DFT results

single Mg adatom on the Rh(110) surface
functional: transition-state theory on r2SCAN+rVV10 with PBEsol's prefactor
remark: this method missed its lab check on barriers; the slab's magnetism may be an artefact; the prefactor is assumed, and may be tenfold off
rate per path of exchange with a surface atom (25 °C): 1.9 s⁻¹
rate per path of exchange with a surface atom (100 °C): 530 s⁻¹
rate per path of exchange with a surface atom (250 °C): 320000 s⁻¹
rate per path of exchange with a surface atom (400 °C): 1.1e+07 s⁻¹